Computed values

| compound | symmetry | functional | result |
|---|---|---|---|
| LaZn4Ga2 | Cmmm | r2SCAN | ε″ (interband, 3 eV) 20; ε″ (interband, 5 eV) 5.6 |
| ZrRh5In2 | I4/mmm | r2SCAN | ε″ (interband, 0.5 eV) 66; ε″ (interband, 0.75 eV) 61; ε″ (interband, 1 eV) 62; ε″ (interband, 1.25 eV) 45; ε″ (interband, 1.5 eV) 40; ε″ (interband, 2 eV) 31 |
| Sr2Pt4ZnAs3 | P-4m2, no. 115 | r2SCAN | ε″ (interband, 3 eV) 7.9; ε″ (interband, 5 eV) 5.4 |
| Ba3Cu2Sb4 | C2/m, no. 12 | r2SCAN+rVV10 | ε″ (interband, 3 eV) 10; ε″ (interband, 5 eV) 7.4 |
| LiAuSn | P63/mmc | r2SCAN | ε″ (interband, 3 eV) 11; ε″ (interband, 5 eV) 3.1 |
| Pd3Au2In3 | P63/mcm, no. 193 | r2SCAN | ε″ (interband, 0.5 eV) 127; ε″ (interband, 0.75 eV) 61; ε″ (interband, 1 eV) 26; ε″ (interband, 1.25 eV) 21; ε″ (interband, 1.5 eV) 15; ε″ (interband, 2 eV) 9.7 |
| TiMo2Se2S4 | P3m1 | r2SCAN+rVV10 | ε″ (interband, 3 eV) 14; ε″ (interband, 5 eV) 11 |
| Sc2MgRh2 | P4/mbm, no. 127 | r2SCAN | ε″ (interband, 0.5 eV) 99; ε″ (interband, 0.75 eV) 74; ε″ (interband, 1 eV) 35; ε″ (interband, 1.25 eV) 23; ε″ (interband, 1.5 eV) 16; ε″ (interband, 2 eV) 15 |
| HfPd2Zn3 | P6/mmm, no. 191 | r2SCAN | ε″ (interband, 0.5 eV) 76; ε″ (interband, 0.75 eV) 40; ε″ (interband, 1 eV) 25; ε″ (interband, 1.25 eV) 25; ε″ (interband, 1.5 eV) 23; ε″ (interband, 2 eV) 12 |
| C15 CaPt2 | Fd-3m, no. 227 | r2SCAN | ε″ (interband, 3 eV) 11; ε″ (interband, 5 eV) 5.0 |
| La2Ru3Si | R-3m | r2SCAN | ε″ (interband, 3 eV) 19; ε″ (interband, 5 eV) 10 |
| Sr3Au2In9 | Immm | r2SCAN | ε″ (interband, 0.5 eV) 68; ε″ (interband, 0.75 eV) 63; ε″ (interband, 1 eV) 47; ε″ (interband, 1.25 eV) 35; ε″ (interband, 1.5 eV) 31; ε″ (interband, 2 eV) 24 |